Task: estimate the GGA-PBEsol result for Hg3SSeTe (P3m1) (on the lattice of Cd3SSeTe).
Answer: mean distance to the nearest neighbour 2.609 Å and mean distance from the Hg site to its 4 nearest neighbours 2.660 Å

Q: What does r²SCAN give for Y₄Lu (No. 87) (same cell size and shape as LaY₄)?
A: The mean distance to the nearest neighbour is 3.620 Å and the mean distance from the Lu site to its 12 nearest neighbours is 3.636 Å.